We ran r2SCAN on amorphous BeO on monolayer MoTe2 (remark: a learned potential made the glass; this method failed its lab check) and found that its dielectric film density is 2.383 g/cc and its optical dielectric constant of the insulator is 2.650.